Computed values

amorphous oxide of Ga and Zn in the atomic ratio 1:1, O atom (bonded to 1 Ga and 2 Zn; to 1 Ga and 3 Zn without the defect; 2.58 Å from the defect) at an O vacancy (charge 0; the missing O was bonded to 4 Zn; nearest metals Zn at 1.8 Å, Zn at 1.8 Å, Zn at 1.9 Å, Zn at 3.0 Å and Ga at 3.3 Å) by LAK on r2SCAN geometries (remark: such values missed their lab check; a learned potential made the glass) → nuclear quadrupole coupling constant C_Q of ¹⁷O 4.36 MHz
a free-standing (0001) film of 6 cation layers cut from wurtzite (P63mc) ZnO, 2×2 cell, with 1 × (F⁻ added on the positive face and H⁺ added on the negative face) per 36 Å² cell by r2SCAN+rVV10 (remark: not checked against measurements) → mean cation–F bond length for 3-coordinate F on the positively polarized surface 2.18 angstrom, average Bader charge of 3-fold coordinated F on the positive polar surface -0.79 e, mean cation–O bond length for 4-coordinate O on the positively polarized surface 1.97 angstrom, average Bader charge of 4-fold coordinated O on the positive polar surface -1.26 e
individual Cu adatom at the Re(0001) B-step with triangular microfacets by PBEsol → total-energy difference, adatom at the base of the step minus adatom on the terrace -0.474 eV
wurtzite-type Zn0.67Mg0.33O containing Ge at 4.17% of cation sites and charge-balancing cation vacancies at 4.17% of cation sites, stress-free, one quasi-random Zn28Mg16Ge2O48 cell by HSE06 on r2SCAN+rVV10 geometries (remark: this method missed its lab check) → computed bandgap energy (counting any defect levels) 2.9 eV
β-Si3N4 (P63/m), Nb on Si's site, charge 0, spin 1/2, about Cs symmetry by HSE06 → total spin-up minus spin-down population of the N atoms 0.19 electrons, total spin-up minus spin-down population of the Nb atoms 0.72 electrons, total spin-up minus spin-down population of the Si atoms 0.09 electrons
second transition state in the aqueous cleavage of the B-N bond of B(NH2)2-NHB(NH2)2 (a cluster model of boron nitride) by HF with H3O⁺, 3 further explicit waters, etchant at 1 mol/L, its parts already together, associative path; at this point: H transfer by ωB97M-V/SMD//B3LYP-D4 → B-N Wiberg bond order (bond to the leaving group) 0.83, IAO atomic charge at the B centre 0.88 e, IAO charge q(N) of the leaving atom -0.86 e
Ti_i in amorphous HfO2, charge +3, Fermi level at mid-gap, mean over cells' lowest sites by DD-PBE0 on r2SCAN geometries (remark: not checked against measurements; a learned potential made the glass; the glass settled further in some cells) → dissolution energy with respect to a free Ti atom -7.58 eV
wurtzite AlN (P63mc), Os on Al's site, charge 0, spin 1/2, about Cs symmetry, nucleus: N with 3 Al at 1.85 to 1.88 Å and 1 Os at 2.04 Å, 2.04 Å from the atom with the most spin, mean of 2 alike by r2SCAN on HSE06 geometries → quadrupolar coupling constant CQ for nitrogen-14 1.95 MHz, integrated spin magnetization in the atom's Voronoi volume 0.086 electrons
ordered Hf0.5Zr0.5O2 (Pc), complex formed by a tantalum-for-hafnium substitution and an aluminum-for-hafnium substitution, polar orthorhombic phase, Hf and Zr in alternate (001) planes, charge -1, spin 1/2, about C1 symmetry, nucleus: Ta with 7 O at 1.97 to 2.34 Å, part of the defect and with the most spin by r2SCAN on HSE06 geometries → integrated spin magnetization in the atom's Voronoi volume 0.646 electrons
α-quartz SiO2(10-10) with 7.6 × 10¹⁴ vicinal silanols cm⁻², etch step (*O)3Si(OH) + H2O(g) → (*O)2Si(OH)2 + *OH (H2O breaking the Si-O back bond, with a neighbouring group of the surface as the proton's relay), 1.31 nm² cell by rev-vdW-DF2//r2SCAN+rVV10 (remark: r2SCAN+rVV10 missed its lab check on barriers) → reaction barrier measured from the adsorbed initial state 2.38 eV, relative TS energy (separated reactants = 0) 1.77 eV, reverse activation energy 0.35 eV
the reaction H2O2* → OOH* + H* on Ir(111) precovered with 1.9 (MeCp) per nm², 1.61 nm² cell by harmonic transition-state theory on r2SCAN+rVV10//rev-vdW-DF2 (remark: the same calculation in rev-vdW-DF2 missed its lab check on clean surfaces' barriers; any barrier to entering the layer is left out) → base-10 logarithm of the reaction probability per incident gas molecule at 300 °C, if not blocked by the layer 0.0
Al2O3 layer on the (0001) surface of Al0.25Ga0.75N, added F atom (bonded to 2 Al at 1.90 to 2.10 Å and 1 Ga at 1.98 Å; 0.8 Å into the amorphous Al2O3 from the interface at the Ga face (0001) of Al0.25Ga0.75N) at an O vacancy with added F (charge +1; 0.8 Å into the amorphous Al2O3 from the interface at the Ga face (0001) of Al0.25Ga0.75N) in a stack by PBEsol ΔSCF on HSE06 geometries (remark: atoms' shifts narrowly missed their lab check; one small model of the interface; the glass has partly ordered) → fluorine 1s core-electron binding energy (ref. Al0.25Ga0.75N VBM, single-line experimental calibration) 685.49 eV